Task: estimate the binary-encounter-Bethe (BEB) theory on G0W0 levels//ωB97X-D3(BJ) result for gaseous PdCl2 (name: palladium dichloride) (remark: not checked against measurements).
Answer: σ_max (total electron-impact ionization) 12.4 Å² and position of the maximum in the electron ionisation cross-section 74 eV

Task: estimate the binary-encounter-Bethe (BEB) theory on G0W0 levels//ωB97X-D3(BJ) result for gaseous La(NH2)2 (name: diamidolanthanum) (remark: not checked against measurements).
Answer: σ_max (total electron-impact ionization) 13.5 Å² and position of the maximum in the electron ionisation cross-section 60 eV